First-principles data

* V8NiMn3O16 in Cm, #8: PBE+U formation energy from the elements -2.36 eV/atom
* In4NP2Sb in P-4m2: GGA-PBEsol formation energy from the elements -0.01 eV/atom
* Sn2GeSi in Pm, #6: GGA-PBE formation energy from the elements 0.09 eV/atom
* vacancy-ordered double perovskite Rb2SnBr6 in Fm-3m: LDA formation energy from the elements -1.65 eV/atom
* TiP in Fm-3m, #225: LDA formation energy from the elements -1.23 eV/atom [observed: TiP (hexagonal, P63/mmc): formation enthalpy -283 kJ/mol (298 K)]
* rock-salt ZrN in Fm-3m, #225: MS2 formation energy from the elements -1.88 eV/atom [observed: formation enthalpy -365.3 kJ/mol (fcc metal lattice, 298 K)]
* Zr3HfS8 in Cmmm, #65: MACE-MPA-0 (machine-learned potential) (remark: doubtful: it relaxed to a cell whose proportions differ from the given one's by over 8%) formation energy from the elements -1.28 eV/atom
* GaBP2 in P-4m2, #115: PBEsol+D3(BJ) formation energy from the elements -0.20 eV/atom
* TiK2TeO6 in Amm2, #38: GGA-PBEsol formation energy from the elements -1.89 eV/atom
* Sn5C3Ge2 in P3m1, #156: PET-MAD-S 1.6 (machine-learned potential) formation energy from the elements 0.69 eV/atom
* Sc6AlN7 in Immm: GGA-PBE formation energy from the elements -1.77 eV/atom
* GeZrO4 in P-4m2, #115: GGA-PBEsol formation energy from the elements -2.38 eV/atom
* MoRu in P-6m2: SevenNet-l3i5 (machine-learned potential) formation energy from the elements 0.04 eV/atom
* CrPC in R-3m: vdW-DF-cx formation energy from the elements 0.43 eV/atom
* In8Te2Se3S3 in P3m1: GGA-PBE (remark: doubtful: it includes the strain energy of another functional's geometry) formation energy from the elements -0.43 eV/atom
* NbVN2 in P3m1, #156: MACE-MPA-0 (machine-learned potential) (remark: doubtful: it relaxed to a cell whose proportions differ from the given one's by over 8%) formation energy from the elements -0.85 eV/atom